Bi3TeSe6 (P21/m, no. 11) by Meep, on r2SCAN+rVV10 -> wire-grid extinction ratio (ER) at λ = 193 nm 9.0 dB, wire grid polarizer transmission (193 nm) 23 %